compound	symmetry	method	result
rhombohedral Mg2MnPd4Sb	No. 166	r2SCAN	elastic stiffness C11 190 GPa; elastic stiffness C12 87.1 GPa; elastic stiffness C13 82.0 GPa; elastic stiffness C33 193 GPa; elastic stiffness C44 34.3 GPa; elastic stiffness C14 -24.5 GPa
tetragonal Ti2Pd5Cu	No. 139	r2SCAN + spin-orbit coupling	anisotropy constant K 0.044 MJ/m³; MAE 0.016 meV per magnetic atom
triclinic C9H10ClNO2	No. 2	r2SCAN+rVV10	Bader volume averaged over C sites 9.8 Å^3; Bader volume averaged over H sites 4.5 Å^3; Bader volume averaged over O sites 18.5 Å^3; Bader volume averaged over N sites 13.2 Å^3; Bader volume averaged over Cl sites 33.1 Å^3
C4H2N2O2STl2	P21/c	r2SCAN+rVV10 shifted to the HSE06 gap	direct absorption onset at α = 1 μm⁻¹ 3.72 eV; calculated onset energy in excess of the band gap Eg 0.50 eV; direct absorption onset at α = 10 μm⁻¹ 3.85 eV; α_dir(589 nm) 0.00 per μm; maximum theoretical PV efficiency for a 0.5-micrometer-thick absorber (direct absorption only) 0.6 %
cubic Ti3AuC	No. 221	r2SCAN	shear elastic modulus 122 GPa; E-modulus 299 GPa; Poisson's ratio ν 0.23; density 8.11 g/cm3; bulk modulus −V(∂P/∂V) 183 GPa; universal elastic anisotropy (AU) 0.19
RbCrP2O7	P21/c	r2SCAN+U	Bader volume averaged over Rb sites 25.1 Å^3; Bader volume averaged over Cr sites 7.7 Å^3; Bader volume averaged over P sites 2.8 Å^3; Bader volume averaged over O sites 15.2 Å^3
monoclinic C11H17N3O3	No. 7	r2SCAN+rVV10	conduction-band density-of-states effective mass 11 mₑ; effective DOS Nc (T = 300 K) 8.6e+20 cm⁻³; energy of the next conduction band above the lowest one 0.00 eV; hole effective mass 5.3 mₑ; mdh* 5.6 mₑ; effective density of states at the valence band edge at room temperature 3.4e+20 cm⁻³
CaNbO3	P-1	r2SCAN	calculated band-gap energy 0.99 eV